crystal, symmetry, system, theory, remark, result
MgHg2ZnTe4, "P-4m2, no. 115", -, PBEsol, -, reciprocal of the direction-averaged inverse hole effective mass 0.087 m0; G_Hill 14.80 GPa; VRH-averaged elastic modulus E 39.74 GPa; C11 67.12 GPa; C12 23.86 GPa
Pb3Mg2Se5, "R-3m, no. 166", -, r2SCAN, -, reciprocal of the direction-averaged inverse hole effective mass 0.202 m0
BeAg2SiS4, "C2, no. 5", C2 ordering, r2SCAN, doubtful, reciprocal of the direction-averaged inverse hole effective mass 1.072 m0
Ba2Lu2O5, "P4/mmm, no. 123", -, PBEsol, -, reciprocal of the direction-averaged inverse hole effective mass 1.532 m0; G_Hill 25.70 GPa; VRH-averaged elastic modulus E 71.28 GPa; C11 151.1 GPa; C12 147.0 GPa
Cs4Li2PBi, "Amm2, no. 38", -, r2SCAN, doubtful, reciprocal of the direction-averaged inverse hole effective mass 1.595 m0
CsAgCdTe2, I-4m2, -, r2SCAN, -, reciprocal of the direction-averaged inverse hole effective mass 0.477 m0; median energy of optical transitions 4.716 eV
HgAt2, I-42d, -, LDA, -, reciprocal of the direction-averaged inverse hole effective mass 0.244 m0; G_Hill 6.47 GPa; VRH-averaged elastic modulus E 16.91 GPa; C11 19.69 GPa; C12 12.41 GPa
SrCaLa4O8, "Amm2, no. 38", -, r2SCAN, doubtful, reciprocal of the direction-averaged inverse hole effective mass 2.652 m0
Ba2PbGe2O7, "I4/mmm, no. 139", pressurized to 10 GPa, r2SCAN, -, reciprocal of the direction-averaged inverse hole effective mass 1.152 m0
LaLu2TaO7, Cmcm, -, r2SCAN, -, reciprocal of the direction-averaged inverse hole effective mass 1.487 m0
tetragonal lead(II) tungstate, -, "[001] axis strained by +1%, remaining dimensions unchanged", r2SCAN, -, reciprocal of the direction-averaged inverse hole effective mass 1.461 m0; strain-induced change in total energy 0.256 meV/atom; tension-positive uniaxial stress 0.976 GPa
MnTiF6 (manganese(II) hexafluorotitanate), "Fm-3m, no. 225", "-1.5% (111) biaxial strain, out-of-plane dimension fixed", r2SCAN, doubtful, reciprocal of the direction-averaged inverse hole effective mass 1.439 m0